Simulation summary

When the initial uptake of tetrakis(dimethylamido)hafnium after the inhibitor 1-hexyne (100 Pa; a layer with a one-molecule gap in each cell wherever it stays) on bare W(110) versus amorphous Si3N4 with 4.3 NH2 and 4.3 NH per nm² (precursor at 10 Pa) is calculated with transition-state theory on r2SCAN+rVV10 (no better than guessing on published processes) (remark: this method missed its lab check on sticking probabilities; first steps on ideal surfaces, not a film's selectivity; one patch of a glass that a learned potential made; the slab has a lower form; this approach missed its lab check on selectivity; uptake on W(110) is rough), the log10 of the uptake rate ratio of W(110) to Si3N4 at 150 °C is -20.6, the log10 of the uptake rate ratio of W(110) to Si3N4 at 250 °C is -17.0 and the log10 of the uptake rate ratio of W(110) to Si3N4 at 350 °C is -14.4.